{"compound": "bare Mo(110) slab", "system": "diethylzinc adsorbed, 1.12 nm² of surface per supercell", "method": "r2SCAN+rVV10", "molecular E_ads, negative for exothermic adsorption [eV]": -2.04}
{"compound": "bare W(110) slab", "system": "reaction Si2Cl6 → Si(SiCl3)Cl2* + Cl* at a full inhibitor layer of butanethiol (bound by BuSH → C4H9* + S* + ½ H2; 2.7 per nm²), 1.48 nm² of surface per supercell", "method": "optB88-vdW//r2SCAN+rVV10", "remark": "not checked against measurements; from a constrained structure, not a true saddle; the true top may be higher", "ΔE_TS (vs. separated reactants) [eV]": -0.40, "activation barrier from the adsorbed state [eV]": 0.46, "shift of the transition-state energy by the inhibitor, inhibited less uninhibited surface, each at its best site [eV]": 0.17}
{"compound": "hydrogen interstitial defect in amorphous In-Ga-Zn oxide of metal composition In:Ga:Zn = 2:1:2", "system": "structure 1, 161 atoms per cell, E_F = E_C, μ = ½E(H2)", "method": "DD-PBE0", "remark": "a learned potential made the glass; not checked against measurements", "formation energy at the most stable site in charge state +1 [eV]": -0.71, "formation energy of the charge -1 defect at its most stable site, with only hydrides counted in the -1 state [eV]": 0.73}
{"compound": "a free-standing (11-20) film of 6 cation layers cut from α (corundum, R-3c) Al2O3", "system": "indexed on a 4.8 × 4.8 × 13.0 Å cell, bare", "method": "PBEsol on r2SCAN+rVV10 geometries", "remark": "not checked against measurements", "surface energy σ (mean of both faces) [J/m²]": 2.16, "energy relative to the bulk α (corundum, R-3c) phase [meV per cation]": 398.6, "absolute difference in E_vac between the top and bottom surfaces [eV]": 0.00}
{"compound": "clean TiN(100)", "system": "reaction [C2H3O2]* + Hf(NMe2)4 → NMe2* + [C2H3O2]Hf(NMe2)3* (Hf(NMe2)4 = tetrakis(dimethylamido)hafnium) at a full inhibitor layer of acetic acid (bound by AcOH → C2H3O2* + ½ H2; 5.6 per nm²), less one molecule per cell,, 1.78 nm² of surface per supercell", "method": "optB88-vdW//r2SCAN+rVV10", "remark": "not checked against measurements; its electronic state is in doubt", "activation barrier from the adsorbed state [eV]": 1.10}
{"compound": "palladium cobalt oxide delafossite", "system": "r2SCAN-relaxed structure", "method": "LAK + Boltzmann transport with a constant mean free path", "remark": "not checked against measurements", "transverse ordinary magnetoresistance Δρ/ρ_0 (three-axis mean, B × mean free path = 100 T·nm) [%]": 0.15, "transverse ordinary magnetoresistance Δρ/ρ_0 (three-axis mean, B × mean free path = 1000 T·nm) [%]": 12, "orbital LMR at B × MFP = 100 T nm (mean of three axes) [%]": 0.003, "orbital LMR at B × MFP = 1000 T nm (mean of three axes) [%]": 0.19}
{"compound": "clean m-HfO2(-111)", "system": "C atom (bonded to 2 H and C, and to Hf of the surface; one of 2 alike) of intact adsorbed C2H4, surface concentration Γ = 0.76 nm⁻²", "method": "HSE06 ΔSCF on r2SCAN+rVV10 geometries", "remark": "its lab check passed, but had no case like this", "binding energy E_b of the carbon 1s level with respect to the vacuum level of the surface without adsorbates (calibrated to one measured line) [eV]": 290.20}
{"compound": "HfO2 in the tetragonal P42/nmc structure with Fe replacing 18.8% of the cations, charge-balanced by vacancies on 4.69% of the O sites", "system": "no applied stress, one SQS realization with cell contents Hf26Fe6O61", "method": "r2SCAN+rVV10", "remark": "not checked against measurements; the tetragonal cell is distorted, and is tetragonal only on average", "shortest cell edge in the pseudocubic setting [angstrom]": 5.023, "intermediate pseudocubic lattice parameter [angstrom]": 5.054, "longest pseudocubic lattice parameter [angstrom]": 5.112}
{"compound": "bare C54-TiSi2(001)", "system": "surface Ti atom (bonded to 6 Si, and to O and C of the adsorbate; 0.1 Å above the adsorbate-free surface's top heavy atom) beside intact adsorbed CO, coverage 0.64 per nm²", "method": "r2SCAN ΔSCF on r2SCAN+rVV10 geometries", "remark": "its lab check passed, but had no case like this; the thin slab distorts; the surface is metastable, as it has a lower form", "titanium 2p3/2 core-electron binding energy shift (ΔCEBE) from the same level in the substrate [eV]": 0.75, "initial-state component of the Ti 2p3/2 binding energy shift with respect to the substrate line [eV]": 1.01, "Ti 2p3/2 final-state shift vs. the substrate line [eV]": -0.26}
{"compound": "two H sitting in one O vacancy of amorphous In-Ga oxide having In:Ga = 2:1", "system": "E_F at the conduction band edge, referenced to half the total energies of O2 and H2", "method": "HSE06", "remark": "a learned potential made the glass; not checked against measurements", "site-to-site variation (standard deviation) of ΔH_f for the defect with charge +2 [eV]": 0.41, "site-to-site variation (standard deviation) of ΔH_f for the defect with charge 0 [eV]": 0.16}
{"compound": "the gas-phase dissociation C2F3Cl⁻ → C2F3⁻ + Cl", "system": "parent molecule: chlorotrifluoroethylene", "method": "ωB97M-V//ωB97X-D3(BJ)", "remark": "not checked against measurements", "ΔE of dissociation at 0 K [eV]": 2.01}
{"compound": "orthorhombic zirconium disilicide", "space_group": "Cmcm", "system": "silicon vacancy, Si (4c), 1NN: Si, 2.60 Å", "method": "PBEsol + dilute-defect thermodynamics", "remark": "not checked against measurements", "effective defect formation energy in the stoichiometric compound at low temperature [eV]": 1.65}
{"compound": "orthorhombic YIrSi", "space_group": "Pnma", "system": "structure optimized with r2SCAN, axes chosen so that c > a > b", "method": "HSE06 + Boltzmann transport with a constant mean free path", "remark": "the same calculation in r2SCAN missed its lab check; the mean Hall coefficient's sign depends on the scattering that is assumed", "ordinary R_H (B ∥ a, B → 0, 295 K) [×10⁻¹⁰ m³/C]": 2.71, "weak-field ordinary Hall coefficient at 295 K with the magnetic field along the b axis [×10⁻¹⁰ m³/C]": -0.316, "low-field ordinary R_H (295 K, H ∥ c) [×10⁻¹⁰ m³/C]": -13.3, "orientation-averaged normal Hall coefficient at 295 K (low field, negative for n-type conduction) [×10⁻¹⁰ m³/C]": -3.63}
{"compound": "hexagonal gallium mononitride", "system": "cobalt substitutional on gallium, charge -1, spin 3/2, about C3v symmetry, nucleus: Ga with 4 N at 1.94 to 1.95 Å, 5.17 Å from the atom with the most spin", "method": "PBEsol on HSE06 geometries", "e²qQ/h for ⁶⁹Ga [MHz]": -1.94, "net spin within the atom's Voronoi cell [electrons]": 0.001}
{"compound": "β-Si3N4(0001) with 6.0 NH2 and 6.0 NH per nm²", "system": "reaction N-Hf(NH2)2(NMe2)* + NH3 → N-Hf(NH2)3* + HNMe2 (co-reactant's ligand exchange; following N-H* + Hf(NMe2)4 → N-Hf(NMe2)3* + HNMe2 and then N-Hf(NMe2)3* + NH3 → N-Hf(NH2)(NMe2)2* + HNMe2 and then N-Hf(NH2)(NMe2)2* + NH3 → N-Hf(NH2)2(NMe2)* + HNMe2; the grafted Hf is bonded to one N, one NH and one NH2 of the surface), 1.50 nm² cell", "method": "RPBE//r2SCAN+rVV10", "remark": "r2SCAN+rVV10 missed its lab check on barriers", "activation energy from the adsorbed state [eV]": 0.74, "relative energy of the transition state (zero = separated reactants) [eV]": 0.30, "activation energy of the reverse reaction starting from the adsorbed products [eV]": 0.40, "overall energy barrier including desorption (largest rise from any state to a later one) [eV]": 0.74}
{"compound": "single gas-phase pair of neutral O and Ru atoms", "system": "lowest-lying electronic state obtained", "method": "scalar-relativistic r2SCAN", "energy separation of the two lowest-lying electronic configurations found at an internuclear distance of 0.2 Å [eV]": 0.40, "energy separation of the two lowest-lying electronic configurations found at an internuclear distance of 0.25 Å [eV]": 0.63, "energy separation of the two lowest-lying electronic configurations found at an internuclear distance of 0.3 Å [eV]": 0.55, "energy separation of the two lowest-lying electronic configurations found at an internuclear distance of 0.35 Å [eV]": 0.29, "energy separation of the two lowest-lying electronic configurations found at an internuclear distance of 0.4 Å [eV]": 0.12, "energy separation of the two lowest-lying electronic configurations found at an internuclear distance of 0.45 Å [eV]": 0.20}
{"compound": "InGaZnO4 in the amorphous phase", "system": "In atom (bonded to 4 O and 1 H; to 6 O without the defect; 1.85 Å from the defect) at interstitial H (charge -1; as H on metal; nearest metals Zn at 1.8 Å, In at 1.8 Å, In at 2.6 Å, In at 3.2 Å and Ga at 3.3 Å)", "method": "r²SCAN", "remark": "not checked against measurements; a learned potential made the glass; usually not the lowest form at this charge; includes a lasting rearrangement of the glass; without the cell's charged background, about 0.2 eV higher per unit of positive charge; with the core hole its sign may differ", "initial-state In 1s core-level binding energy shift relative to the In average in the defect-free film [eV]": 0.11, "initial-state indium 1s core-electron binding energy minus that of the same atom without the defect [eV]": -0.20}
{"compound": "hydrogen interstitial defect in amorphous In-Ga-Zn oxide of metal composition In:Ga:Zn = 1:1:2", "system": "N = 162 atoms, sample 1", "method": "HSE06 + transition-state theory with r2SCAN prefactors", "remark": "a learned potential made the glass; the activation energy is too high, to judge by measurements", "log₁₀(D / cm² s⁻¹) in charge state +1 at 100 °C": -17.9, "log₁₀(D / cm² s⁻¹) in charge state +1 at 200 °C": -14.4, "log₁₀(D / cm² s⁻¹) in charge state +1 at 300 °C": -12.1, "log₁₀(D / cm² s⁻¹) in charge state +1 at 400 °C": -10.6}
{"compound": "single gas-phase pair of neutral Be and Hf atoms", "system": "lowest electronic state obtained, classical binary collision, repulsive part of the potential only, energy in the centre-of-mass frame", "method": "scalar-relativistic MP2", "remark": "not checked against measurements", "diffusion cross section at 100 eV [Å²]": 2.33, "diffusion cross section at 300 eV [Å²]": 1.30, "diffusion cross section at 1000 eV [Å²]": 0.608, "diffusion cross section at 3000 eV [Å²]": 0.269}
{"compound": "gaseous SnHEt", "system": "name: ethylhydridotin", "method": "binary-encounter-Bethe (BEB) theory on Hartree-Fock orbitals with an ωB97M-V threshold", "remark": "not checked against measurements", "total electron-impact ionization cross section at 10 eV [Å²]": 0.614, "total electron-impact ionization cross section at 12 eV [Å²]": 1.50, "total electron-impact ionization cross section at 15 eV [Å²]": 2.86, "total electron-impact ionization cross section at 20 eV [Å²]": 5.41, "total electron-impact ionization cross section at 30 eV [Å²]": 8.59, "total electron-impact ionization cross section at 50 eV [Å²]": 10.6}
{"compound": "gas-phase reaction Ru(C2H5)Cp(CO)2 + SiH(NH2)3 → RuH(C2H5)(CO)2 + Si(NH2)3(cyclo[CHCHCHCHCH])", "system": "second reactant: a molecular model of a hydride on nitride; surface modeled: silicon nitride", "method": "ωB97M-V//ωB97X-D3(BJ)", "remark": "another of the model's groups binds in the highest saddle, which may lie too low", "Eckart tunneling correction factor for the highest transition state at 100 °C": 1, "Eckart tunneling correction factor for the highest transition state at 200 °C": 1, "Eckart tunneling correction factor for the highest transition state at 300 °C": 1, "Eckart tunneling correction factor for the highest transition state at 400 °C": 1}
{"compound": "6-atom Cu cluster on the bare α-MoO3(010) surface", "system": "most stable structure located, not reacted with the substrate", "method": "r2SCAN+rVV10", "remark": "this method missed its lab check; may include a change of the surface itself; an atom lies within the surface; the program warned about an electronic state", "E_detach (one atom to an isolated adatom) [eV]": 0.60}
{"compound": "HCOO(ads) → CO2(ads) + H(ads) on the Ru(10-15) surface", "method": "rev-vdW-DF2", "remark": "this method missed its lab check", "activation barrier relative to the adsorbed reactant [eV]": 1.09}
{"compound": "the reaction CH3NC(CH3)(O)NCH3* → CH3NC(CH3)O* + CH3N* on Ir(111)", "method": "RPBE//rev-vdW-DF2", "remark": "not checked against measurements", "reaction energy at infinite separation of the adsorbed species [eV]": -1.95}
{"compound": "wurtzite indium mononitride", "space_group": "P63mc", "system": "arsenic substitutional on indium, q = +2", "method": "r²SCAN", "As off-centering distance d_off [angstrom]": 0.01}
{"compound": "As DB (AsGaIn back-bonded) near Al2O3/In0.5Ga0.5As(001) with As termination", "system": "1.4 Å into the In0.5Ga0.5As from interface 2, the lower As-terminated (001) face of In0.5Ga0.5As against Al2O3, total charge 0, reaction: among the atoms of As• + HCl, a step that breaks As-H and forms As-H", "method": "HSE06", "remark": "one path at one site in one model; the dangling bond's spin starts on another atom; not checked against measurements", "energy of the initial state with respect to the neutral dangling bond plus free HCl [eV]": -0.71, "E_FS relative to neutral DB + HCl(g) [eV]": -0.77, "reaction energy for infinitely separated reactants and products [eV]": 1.98}
{"compound": "intermediate IM2 in the attack of H3PO4 on Si(NH2)3-NHSi(CH3)3 (a molecular model of SiCN) leading to Si–N cleavage in water", "system": "3 further explicit waters, etchant at 1 mol/L, associative path; at this point: adduct", "method": "ωB97M-V/SMD//B3LYP-D4", "Wiberg bond order (WBO) of the silicon–nitrogen bond to the leaving group": 0.53, "charge of the central Si in Knizia's intrinsic atomic orbital scheme [e]": 1.72, "leaving-nitrogen IAO charge [e]": -0.93, "Wiberg bond index (WBI) for the new Si-O bond": 0.58}
{"compound": "reaction of BCl3 with N2H4 to form BCl2NHNH2 and HCl in the gas phase", "method": "transition-state theory with Eckart tunneling on ωB97M-V//ωB97X-D3(BJ)", "remark": "this method missed its lab check on rates", "base-10 logarithm of the high-pressure-limit probability of reaction per collision at 100 °C": -5.2, "base-10 logarithm of the high-pressure-limit probability of reaction per collision at 200 °C": -5.0, "base-10 logarithm of the high-pressure-limit probability of reaction per collision at 300 °C": -4.9, "base-10 logarithm of the high-pressure-limit probability of reaction per collision at 400 °C": -4.9}
{"compound": "macedonite (lead(II) titanate)", "system": "chromium substitutional on titanium", "method": "DD-RSH-CAM", "remark": "a further charge may be stable; this method missed its lab check", "lowest stable charge state q [e]": -1}
{"compound": "In2O3 in the amorphous phase", "system": "O atom (of a hydroxyl; neighbours In at 2.13 Å (which has 6 O), In at 2.29 Å (6 O), In at 2.36 Å (6 O); H at 0.997 Å; 1.0 Å from the defect) at interstitial H (charge -1; as a hydroxyl; nearest metals In at 2.6 Å, In at 2.7 Å, In at 2.8 Å, In at 2.9 Å and In at 2.9 Å)", "method": "HSE06 ΔSCF on r2SCAN geometries", "remark": "a learned potential made the glass; it may ionize in a larger cell; metals trap two of the electrons, and in HSE06 such forms are almost never as stable as charge +1; includes a lasting rearrangement of the glass; without the cell's charged background, about 0.2 eV higher per unit of positive charge", "O 1s binding energy relative to the average for oxygen in the defect-free film [eV]": 1.34}
{"compound": "uncovered (111) face of CoSi2 with a terminal silicon–cobalt–silicon trilayer", "system": "surface Co atom (bonded to 7 Si, and to Sn of the adsorbate; 0.4 Å below the adsorbate-free surface's top heavy atom) beside reacted Sn(NMe2)4 (split into C6H18N3Sn (on Co and Si) and C2H6N (on Si)), surface concentration Γ = 0.91 nm⁻²", "method": "r2SCAN ΔSCF on r2SCAN+rVV10 geometries", "remark": "its lab check passed, but had no case like this; its calibration, in a metal, may not carry over; other products may be lower", "Co 2p3/2 core-level binding energy relative to E_F (calibrated against one experimental peak) [eV]": 778.33}
{"compound": "Si0.5Ge0.5(100)-(2×1), with one H on each dimer atom", "system": "Cl atom (in Cl3Hf; bonded to Hf; one of 3 alike) of the adsorbed product of the step Si-H* + HfCl4 → Si-HfCl3* + HCl, coverage 0.82 per nm²", "method": "HSE06 ΔSCF on r2SCAN+rVV10 geometries", "remark": "not checked against measurements; one random arrangement of the alloy; the product may have lower forms", "Cl 2p3/2 core-level shift with respect to Hf-bound Cl in gaseous HfCl4 [eV]": -1.79}